DFT results

crystal  symmetry  system  method  remark  result
niobium (Nb)  Im3̄m, No. 229  unsupported (110) film with a thickness of 0.7 nm, made, 3 atomic layers, with 6.4 H atoms/nm² adsorbed in an ordered layer on the top face, 300 K, current along [1-1-1]  RPBE on rescaled r²SCAN geometries  not checked against measurements  ballistic Landauer conductance per width 10.0 G₀/nm; area-specific ballistic conductance G_bal/A 1.09 ×10¹⁵ S/m²; ballistic conductance per unit area relative to bulk 0.596; σ/σ_bulk in the constant relaxation time approximation with τ = τ_bulk 0.452; ballistic conductance normalised by that of the bare film for the same transport direction 0.767
Pt2Al3  P-3m1  free-standing 0.42 nm thick (01-12) film, 6 atomic layers, 300 K, current along [01-1-1]  PBEsol + non-self-consistent spin-orbit coupling on rescaled r²SCAN geometries  not checked against measurements  ballistic electrical conductance per unit width with a rigid -0.2 eV shift of the Fermi level 2.32 G₀/nm; ballistic electrical conductance per unit width with a rigid -0.1 eV shift of the Fermi level 2.42 G₀/nm; ballistic electrical conductance per unit width with a rigid +0.1 eV shift of the Fermi level 2.43 G₀/nm; ballistic electrical conductance per unit width with a rigid +0.2 eV shift of the Fermi level 2.33 G₀/nm
RhAl  Pm-3m  free-standing 5.05 nm thick (110) film, 24 atomic layers, 300 K, current along [001]  RPBE on rescaled r²SCAN geometries  not checked against measurements  ballistic Landauer conductance per width 31.7 G₀/nm; area-specific ballistic conductance G_bal/A 0.479 ×10¹⁵ S/m²; ballistic conductance per unit area relative to bulk 1.00; σ/σ_bulk in the constant relaxation time approximation with τ = τ_bulk 0.870
tantalum phosphide (TaP)  I4₁md, No. 109  unsupported (001) film with a thickness of 1.14 nm, made, 8 atomic layers, unlike faces with the top one Ta-terminated, with 9 O atoms/nm² adsorbed in an ordered layer on the top face, 300 K, current along the less conductive in-plane <100> axis  RPBE on rescaled r²SCAN geometries  not checked against measurements  ballistic electrical conductance per unit width with a rigid -0.2 eV shift of the Fermi level 5.83 G₀/nm; ballistic electrical conductance per unit width with a rigid -0.1 eV shift of the Fermi level 4.98 G₀/nm; ballistic electrical conductance per unit width with a rigid +0.1 eV shift of the Fermi level 3.66 G₀/nm; ballistic electrical conductance per unit width with a rigid +0.2 eV shift of the Fermi level 3.48 G₀/nm
titanium disilicide (TiSi₂)  Fddd, No. 70  unsupported (111) film with a thickness of 1.24 nm, made, with a the shortest axis and c the longest, 20 atomic layers, both faces Si-terminated and cut 0.28 Å above the next Si layer, with 4.4 O atoms/nm² adsorbed in an ordered layer on the top face, 300 K, current along [10-1]  DFT (r2SCAN)  not checked against measurements; partly reconstructed from the ideal cut  ballistic electrical conductance per unit width with a rigid -0.2 eV shift of the Fermi level 6.75 G₀/nm; ballistic electrical conductance per unit width with a rigid -0.1 eV shift of the Fermi level 6.11 G₀/nm; ballistic electrical conductance per unit width with a rigid +0.1 eV shift of the Fermi level 5.29 G₀/nm; ballistic electrical conductance per unit width with a rigid +0.2 eV shift of the Fermi level 4.59 G₀/nm
Os₂Al₃  I4/mmm, No. 139  unsupported (001) film with a thickness of 2.83 nm, made, 20 atomic layers, both faces Al-terminated and cut 1.26 Å above the next Os layer, 300 K, current along [110]  DFT (r2SCAN)  not checked against measurements  ballistic Landauer conductance per width 19.2 G₀/nm; area-specific ballistic conductance G_bal/A 0.526 ×10¹⁵ S/m²; ballistic conductance per unit area relative to bulk 0.943; σ/σ_bulk in the constant relaxation time approximation with τ = τ_bulk 1.01
trimolybdenum silicide (Mo₃Si)  Pm3̄n, No. 223  unsupported (100) film with a thickness of 1.41 nm, made, 11 atomic layers, both faces Mo/Si-terminated, 300 K, current along the less conductive in-plane <100> axis  PBEsol + non-self-consistent spin-orbit coupling on rescaled r²SCAN geometries  not checked against measurements  ballistic electrical conductance per unit width with a rigid -0.2 eV shift of the Fermi level 11.0 G₀/nm; ballistic electrical conductance per unit width with a rigid -0.1 eV shift of the Fermi level 12.4 G₀/nm; ballistic electrical conductance per unit width with a rigid +0.1 eV shift of the Fermi level 13.0 G₀/nm; ballistic electrical conductance per unit width with a rigid +0.2 eV shift of the Fermi level 12.8 G₀/nm
purple plague (AuAl₂)  Fm3̄m, No. 225  unsupported (111) film with a thickness of 0.69 nm, made, 6 atomic layers, both faces Al-terminated and cut 0.87 Å above the next Au layer, 300 K, current along [10-1]  PBEsol on rescaled r²SCAN geometries  not checked against measurements  ballistic Landauer conductance per width 7.51 G₀/nm; area-specific ballistic conductance G_bal/A 0.840 ×10¹⁵ S/m²; ballistic conductance per unit area relative to bulk 1.17; σ/σ_bulk in the constant relaxation time approximation with τ = τ_bulk 0.766
Ta2Si  I4/mcm  free-standing 0.39 nm thick (101) film, 6 atomic layers, both faces Ta-terminated and cut 0.34 Å above the next Si layer, 300 K, current along [010]  DFT (r2SCAN)  not checked against measurements  ballistic Landauer conductance per width 3.32 G₀/nm; area-specific ballistic conductance G_bal/A 0.658 ×10¹⁵ S/m²; ballistic conductance per unit area relative to bulk 1.60; σ/σ_bulk in the constant relaxation time approximation with τ = τ_bulk 1.62
tantalum nitride (TaN)  Fm3̄m, No. 225  unsupported (111) film with a thickness of 0.38 nm, made, 3 atomic layers, both faces Ta-terminated, 300 K, current along [1-21]  DFT (r2SCAN)  not checked against measurements  ballistic electrical conductance per unit width with a rigid -0.2 eV shift of the Fermi level 5.22 G₀/nm; ballistic electrical conductance per unit width with a rigid -0.1 eV shift of the Fermi level 5.49 G₀/nm; ballistic electrical conductance per unit width with a rigid +0.1 eV shift of the Fermi level 5.91 G₀/nm; ballistic electrical conductance per unit width with a rigid +0.2 eV shift of the Fermi level 6.13 G₀/nm
cobalt monosilicide (CoSi)  P2₁3, No. 198  unsupported (100) film with a thickness of 1.75 nm, made, 32 atomic layers, both faces Co/Si-terminated and cut 0.87 Å above the next Co/Si layer, with 5.2 H atoms/nm² adsorbed in an ordered layer on the top face, 300 K, current along the less conductive in-plane <100> axis  RPBE on rescaled r²SCAN geometries  not checked against measurements; functionals differ widely on its moments  ballistic Landauer conductance per width 3.53 G₀/nm; area-specific ballistic conductance G_bal/A 0.153 ×10¹⁵ S/m²; ballistic conductance per unit area relative to bulk 2.04; σ/σ_bulk in the constant relaxation time approximation with τ = τ_bulk 1.48; percentage of ballistic conductance carried by majority-spin electrons 55 %; ballistic conductance normalised by that of the bare film for the same transport direction 0.852
zirconium disilicide (ZrSi₂)  Cmcm, No. 63  unsupported (001) film with a thickness of 1.1 nm, made, 6 atomic layers, 300 K, current along [100]  DFT (r2SCAN)  not checked against measurements  ballistic Landauer conductance per width 4.74 G₀/nm; area-specific ballistic conductance G_bal/A 0.334 ×10¹⁵ S/m²; ballistic conductance per unit area relative to bulk 1.01; σ/σ_bulk in the constant relaxation time approximation with τ = τ_bulk 0.847
Al₂Sc  Fd3̄m, No. 227  unsupported (110) film with a thickness of 1.16 nm, made, 9 atomic layers, both faces Al-terminated, 300 K, current along [001]  PBEsol on rescaled r²SCAN geometries  not checked against measurements  ballistic Landauer conductance per width 5.49 G₀/nm; area-specific ballistic conductance G_bal/A 0.369 ×10¹⁵ S/m²; ballistic conductance per unit area relative to bulk 0.691; σ/σ_bulk in the constant relaxation time approximation with τ = τ_bulk 0.419
tungsten (W)  Im3̄m, No. 229  unsupported (110) film with a thickness of 1.12 nm, made, 5 atomic layers, with 7 F atoms/nm² adsorbed in an ordered layer on the top face, 300 K, current along [1-1-1]  RPBE on rescaled r²SCAN geometries  not checked against measurements  ballistic electrical conductance per unit width with a rigid -0.2 eV shift of the Fermi level 13.3 G₀/nm; ballistic electrical conductance per unit width with a rigid -0.1 eV shift of the Fermi level 13.1 G₀/nm; ballistic electrical conductance per unit width with a rigid +0.1 eV shift of the Fermi level 14.5 G₀/nm; ballistic electrical conductance per unit width with a rigid +0.2 eV shift of the Fermi level 15.3 G₀/nm
TaC  Fm-3m  free-standing 0.22 nm thick (100) film, 1 atomic layer, 300 K, current along [011]  DFT (r2SCAN)  not checked against measurements; magnetic here, unlike the bulk, perhaps spuriously  ballistic electrical conductance per unit width with a rigid -0.2 eV shift of the Fermi level 1.42 G₀/nm; ballistic electrical conductance per unit width with a rigid -0.1 eV shift of the Fermi level 1.34 G₀/nm; ballistic electrical conductance per unit width with a rigid +0.1 eV shift of the Fermi level 0.951 G₀/nm; ballistic electrical conductance per unit width with a rigid +0.2 eV shift of the Fermi level 0.844 G₀/nm
Al₃Hf  I4/mmm, No. 139  unsupported (101) film with a thickness of 1.16 nm, made, D022 structure, 13 atomic layers, both faces Al-terminated and cut 0.90 Å above the next Al layer, 300 K, current along [1-1-1]  DFT (r2SCAN)  not checked against measurements; partly reconstructed from the ideal cut  ballistic electrical conductance per unit width with a rigid -0.2 eV shift of the Fermi level 6.73 G₀/nm; ballistic electrical conductance per unit width with a rigid -0.1 eV shift of the Fermi level 6.16 G₀/nm; ballistic electrical conductance per unit width with a rigid +0.1 eV shift of the Fermi level 4.40 G₀/nm; ballistic electrical conductance per unit width with a rigid +0.2 eV shift of the Fermi level 3.73 G₀/nm
tantalum arsenide (TaAs)  I4₁md, No. 109  unsupported (001) film with a thickness of 1.17 nm, made, 8 atomic layers, unlike faces with the top one Ta-terminated, with 8.4 H atoms/nm² adsorbed in an ordered layer on the top face, 300 K, current along the less conductive in-plane <100> axis  PBEsol on rescaled r²SCAN geometries  not checked against measurements  ballistic electrical conductance per unit width with a rigid -0.2 eV shift of the Fermi level 4.79 G₀/nm; ballistic electrical conductance per unit width with a rigid -0.1 eV shift of the Fermi level 4.56 G₀/nm; ballistic electrical conductance per unit width with a rigid +0.1 eV shift of the Fermi level 3.89 G₀/nm; ballistic electrical conductance per unit width with a rigid +0.2 eV shift of the Fermi level 2.66 G₀/nm
niobium phosphide (NbP)  I4₁md, No. 109  unsupported (100) film with a thickness of 0.67 nm, made, 4 atomic layers, with 2.6 O atoms/nm² adsorbed in an ordered layer on the top face, 300 K, current along [001]  PBEsol + non-self-consistent spin-orbit coupling on rescaled r²SCAN geometries  not checked against measurements; functionals differ widely on its moments  ballistic Landauer conductance per width 1.90 G₀/nm; area-specific ballistic conductance G_bal/A 0.221 ×10¹⁵ S/m²; ballistic conductance per unit area relative to bulk 8.88; σ/σ_bulk in the constant relaxation time approximation with τ = τ_bulk 6.97; ballistic conductance normalised by that of the bare film for the same transport direction 0.827
Pt  Fm-3m  free-standing 1.13 nm thick (111) film, 5 atomic layers, with 7.5 Cl atoms/nm² adsorbed in an ordered layer on the top face, 300 K, current along [10-1]  RPBE on rescaled PBEsol geometries  not checked against measurements; the adsorbed atoms are so close that they probably repel and overlap  ballistic electrical conductance per unit width with a rigid -0.2 eV shift of the Fermi level 21.5 G₀/nm; ballistic electrical conductance per unit width with a rigid -0.1 eV shift of the Fermi level 21.7 G₀/nm; ballistic electrical conductance per unit width with a rigid +0.1 eV shift of the Fermi level 16.4 G₀/nm; ballistic electrical conductance per unit width with a rigid +0.2 eV shift of the Fermi level 14.4 G₀/nm
nickel (Ni)  Fm3̄m, No. 225  unsupported (100) film with a thickness of 0.69 nm, made, 4 atomic layers, 300 K, current along [011]  r²SCAN on rescaled PBEsol geometries  not checked against measurements  ballistic Landauer conductance per width 14.2 G₀/nm; area-specific ballistic conductance G_bal/A 1.58 ×10¹⁵ S/m²; ballistic conductance per unit area relative to bulk 0.932; σ/σ_bulk in the constant relaxation time approximation with τ = τ_bulk 0.918; percentage of ballistic conductance carried by majority-spin electrons 35 %
ScAl  Pm3̄m, No. 221  unsupported (100) film with a thickness of 2.87 nm, made, 17 atomic layers, both faces Al-terminated, 300 K, current along [011]  PBEsol on rescaled r²SCAN geometries  not checked against measurements  ballistic Landauer conductance per width 14.2 G₀/nm; area-specific ballistic conductance G_bal/A 0.388 ×10¹⁵ S/m²; ballistic conductance per unit area relative to bulk 1.02; σ/σ_bulk in the constant relaxation time approximation with τ = τ_bulk 0.930
Al₃Ir  P6₃/mmc, No. 194  unsupported (101̄0) film with a thickness of 0.83 nm, made, 7 atomic layers, both faces Al-terminated, 300 K, current along [1-210]  PBEsol + non-self-consistent spin-orbit coupling on rescaled r²SCAN geometries  not checked against measurements  ballistic Landauer conductance per width 3.67 G₀/nm; area-specific ballistic conductance G_bal/A 0.342 ×10¹⁵ S/m²; ballistic conductance per unit area relative to bulk 1.28; σ/σ_bulk in the constant relaxation time approximation with τ = τ_bulk 1.46
nickel monosilicide (NiSi)  Pnma, No. 62  unsupported (100) film with a thickness of 1.28 nm, made, 20 atomic layers, both faces Si-terminated and cut 0.87 Å above the next Ni layer, with 5.4 N atoms/nm² adsorbed in an ordered layer on the top face, 300 K, current along [010]  DFT (r2SCAN)  not checked against measurements; partly reconstructed from the ideal cut; magnetic here, unlike the bulk, perhaps spuriously; functionals differ widely on its moments  ballistic Landauer conductance per width 8.25 G₀/nm; area-specific ballistic conductance G_bal/A 0.500 ×10¹⁵ S/m²; ballistic conductance per unit area relative to bulk 0.882; σ/σ_bulk in the constant relaxation time approximation with τ = τ_bulk 0.489; percentage of ballistic conductance carried by majority-spin electrons 52 %; ballistic conductance normalised by that of the bare film for the same transport direction 0.969